1. methylated amorphous SiO2 with 2.8 Si-CH3/nm² and 1.4 OH/nm² (model of SiOCH), reaction toluidine → C7H8N* + H* (by N-H scission, opening one of the surface's Si-O bonds; toluidine = p-toluidine), 1.45 nm² supercell, gas pressure 10 Pa: transition-state theory on optB88-vdW//r²SCAN+rVV10 (remark: r2SCAN+rVV10 missed its lab check on sticking probabilities; one patch of a glass that a learned potential made; the product can fall back, so it assumes a further step that takes 1 s; the slab may have a lower form; with estimated vibrations) log10 of the net rate per site in s⁻¹, ignoring competing reactions (150 °C) -18.0, log10 of the net rate per site in s⁻¹, ignoring competing reactions (250 °C) -17.3, log10 of the net rate per site in s⁻¹, ignoring competing reactions (350 °C) -17.0, log10 of the net rate per site in s⁻¹, ignoring competing reactions (450 °C) -16.7
2. W (110), bare, reaction [C4H7O]* + Hf(MeCp)2Me(OMe) → Me* + [C4H7O]Hf(MeCp)2(OMe)* (Hf(MeCp)2Me(OMe) = methoxo(methyl)bis(methylcyclopentadienyl)hafnium) at a full inhibitor layer of butanal (bound by butanal → C4H7O* + ½ H2; 4.0 per nm²), less one molecule per cell,, 1.48 nm² supercell, gas pressure 10 Pa: transition-state theory on r²SCAN+rVV10 (remark: not checked against measurements; from a constrained structure, not a true saddle; the product can fall back, so it assumes a further step that takes 1 s; with estimated vibrations) log10 of the net rate per site in s⁻¹, ignoring competing reactions (150 °C) -4.0, log10 of the net rate per site in s⁻¹, ignoring competing reactions (250 °C) -5.1, log10 of the net rate per site in s⁻¹, ignoring competing reactions (350 °C) -7.0
3. amorphous Al2O3 film surface with an areal OH density of 7.2/nm², reaction [C5H7O2]* + Ru(tmm)(CO)3 → [C5H7O2]Ru(tmm)(CO)2* + CO (Ru(tmm)(CO)3 = tricarbonyl(trimethylenemethane)ruthenium) at a full inhibitor layer of acetylacetone (enol) (bound by Hacac + OH* → C5H7O2* + H2O; 3.6 per nm²), 1.11 nm² supercell, gas pressure 10 Pa: transition-state theory on rev-vdW-DF2//r²SCAN+rVV10 (remark: not checked against measurements; an unconfirmed saddle; one patch of a glass that a learned potential made; the slab has a lower form; with estimated vibrations) log10 of the net rate per site in s⁻¹, ignoring competing reactions (150 °C) -17.5, log10 of the net rate per site in s⁻¹, ignoring competing reactions (250 °C) -14.5, log10 of the net rate per site in s⁻¹, ignoring competing reactions (350 °C) -12.4
4. Mo (110), bare, reaction MoO2Cl2 → MoOCl2* + O* at a full inhibitor layer of pivalic acid (bound by tBuCOOH → C5H9O* + O* + ½ H2; 2.6 per nm²), 1.54 nm² supercell, gas pressure 10 Pa: transition-state theory on r²SCAN+rVV10 (remark: not checked against measurements; from a constrained structure, not a true saddle; the inhibitors move aside, over an unknown barrier; the rate leaves out the wait in a deeper state, so may be far too fast; the top may be a constrained point on the way into the layer; with estimated vibrations) log10 of the net rate per site in s⁻¹, ignoring competing reactions (250 °C) -0.2, log10 of the net rate per site in s⁻¹, ignoring competing reactions (400 °C) -0.2, log10 of the net rate per site in s⁻¹, ignoring competing reactions (550 °C) -0.2
5. amorphous HfO2 film surface with an areal OH density of 6.7/nm², reaction O-H* + HfCp(OMe)3 → O-Hf(C5H5)(OMe)2* + MeOH (HfCp(OMe)3 = (cyclopentadienyl)trimethoxohafnium) at a full inhibitor layer of bis(dimethylamino)dimethylsilane (bound by SiMe2(NMe2)2 + H* → SiC4H12N* + C2H7N; 1.7 per nm²), 1.19 nm² supercell, gas pressure 10 Pa: transition-state theory on ωB97M-V//r²SCAN+rVV10 (remark: not checked against measurements; from a constrained structure, not a true saddle; includes a rearrangement of the surface; one patch of a glass that a learned potential made; the top may be a constrained point on the way into the layer; with estimated vibrations) log10 of the net rate per site in s⁻¹, ignoring competing reactions (150 °C) -5.5, log10 of the net rate per site in s⁻¹, ignoring competing reactions (250 °C) -6.0, log10 of the net rate per site in s⁻¹, ignoring competing reactions (350 °C) -6.3
6. amorphous Si3N4, surface groups: 4.3 NH2/nm² + 4.3 NH/nm², reaction N-H* + Ru(tmm)(CO)3 → N-Ru(CO)3(tmm·H)* (Ru(tmm)(CO)3 = tricarbonyl(trimethylenemethane)ruthenium) at a full inhibitor layer of 2,2,6,6-tetramethyl-3,5-heptanedione (enol) (bound by Hthd + NH2* → C11H19O2* + NH3; 1.7 per nm²), less one molecule per cell,, 1.16 nm² supercell, gas pressure 10 Pa: transition-state theory on rev-vdW-DF2//r²SCAN+rVV10 (remark: not checked against measurements; from a constrained structure, not a true saddle; its edge-sharing tetrahedra may be unusually reactive; one patch of a glass that a learned potential made; the product can fall back, so it assumes a further step that takes 1 s; the reference layer relaxed to a lower form; the slab has a lower form; the true top may be higher; with estimated vibrations) log10 of the net rate per site in s⁻¹, ignoring competing reactions (150 °C) -14.2, log10 of the net rate per site in s⁻¹, ignoring competing reactions (250 °C) -14.1, log10 of the net rate per site in s⁻¹, ignoring competing reactions (350 °C) -14.0
7. bare TiN(100) slab, reaction MoCl5 → MoCl4* + Cl* at a full inhibitor layer of benzotriazole (bound by benzotriazole → C6H4N3* + ½ H2; 5.0 per nm²), less one molecule per cell,, 1.78 nm² supercell, gas pressure 10 Pa: transition-state theory on optB88-vdW//r²SCAN+rVV10 (remark: not checked against measurements; from a constrained structure, not a true saddle; its electronic state is in doubt; the adsorbed precursor is ionized, so this holds only at about one per cell; the product can fall back, so it assumes a further step that takes 1 s; the rate leaves out the wait in a deeper state, so may be far too fast; the top may be a constrained point on the way into the layer; with estimated vibrations) log10 of the net rate per site in s⁻¹, ignoring competing reactions (250 °C) -6.1, log10 of the net rate per site in s⁻¹, ignoring competing reactions (400 °C) -7.2, log10 of the net rate per site in s⁻¹, ignoring competing reactions (550 °C) -8.6
8. Ru (0001), bare, reaction Ru(dmbd)(CO)3 → Ru(dmbd)(CO)3* (between the inhibitors; Ru(dmbd)(CO)3 = tricarbonyl(2,3-dimethylbutadiene)ruthenium) at a full inhibitor layer of pyridine (bound by pyridine → pyridine*; 2.5 per nm²), 1.57 nm² supercell, gas pressure 10 Pa: transition-state theory on rev-vdW-DF2//r²SCAN+rVV10 (remark: not checked against measurements; from a constrained structure, not a true saddle; other bonds change too; the inhibitors move aside, over an unknown barrier; the top may be a constrained point on the way into the layer; with estimated vibrations) log10 of the net rate per site in s⁻¹, ignoring competing reactions (150 °C) -18.2, log10 of the net rate per site in s⁻¹, ignoring competing reactions (250 °C) -15.2, log10 of the net rate per site in s⁻¹, ignoring competing reactions (350 °C) -13.1